First-principles data

formula	space group	theory	result
cubic ReTeS	F-43m, #216	DFT-r2SCAN	density 8.83 g/cm³; cohesive energy 4.70 eV/atom
tetragonal MgGa2Te4 (magnesium gallium telluride)	I-42m, #121	r2SCAN+rVV10	static dielectric constant 11
inverse perovskite strontium lithium hydride	-	DFT-r2SCAN	net magnetic moment 0.0 μB/atom
LaCo3Ni2	P6/mmm	DFT-r2SCAN	volume 14 Å³/atom
Ac4Rh3	I-43d	DFT-r2SCAN	computed band gap 0.0 eV
monoclinic Ni3Si7P10	Cm, #8	PBEsol, at 300 K with vibrations	volume at 300 K with vibrations by PBEsol 17.25 Å³ per atom
HfWC2	P63/mmc	DFT-PBEsol	net magnetic moment 0.0 μB/atom
monoclinic CsIn3Ga2Te8 (cesium indium gallium telluride)	C2/m, #12	r2SCAN+rVV10	computed least direct gap 0.52 eV
cubic LaPdSb (lanthanum palladium antimonide)	F-43m, #216	DFT-r2SCAN	volume 27 Å³/atom
t-barium tetrafluorostannate	-	r2SCAN+rVV10, an upper bound	depth of the polar well 0.0 meV per atom; barrier to reversing the polarisation 0.0 meV per atom
RuO2	P42/mnm	DFT-r2SCAN	largest atomic moment 0.75 μB; magnetisation 0.00 T; size of the spin polarisation at Fermi level 0.0 %; lead of parallel spins over the best other order -31 meV per magnetic atom
orthorhombic BaGe4Si2	Cmcm, #63	r2SCAN+rVV10	net magnetic moment 0.0 μB/atom